Computed values

Q: What does DFT-PBEsol give for monoclinic BaZn₂ [C2/c, no. 15] (structure relaxed with r2SCAN, axes chosen so that a > b > c) (remark: in the main functional it relaxed into a higher symmetry)?
A: The product ρλ of resistivity and mean free path (constant mean free path, from the conductivity's mean over directions) is 20.2 ×10⁻¹⁶ Ω m².

Task: estimate the rev-vdW-DF2 result for the reaction Co(iPr-amd)* → Co(CH3CH(CH2)NC(CH3)NCH(CH3)CH3)* + H* on Al/Co-terminated CoAl(110) (iPr-amd: N,N'-diisopropylacetamidinate) (remark: this method missed its lab check; the program warned about an electronic state).
Answer: activation barrier from the adsorbed reactant 0.82 eV